Simulation summary

CaSnF6 (01-12) surface in No. 148, against: Si by band alignment (HSE06, as a correction to r2SCAN) => HSE06 conduction-band discontinuity Ec − Ec(Si) 0.65 eV, energy barrier for hole transfer from silicon calculated with the HSE06 hybrid functional 6.33 eV, minimum band offset relative to silicon (HSE06) 0.65 eV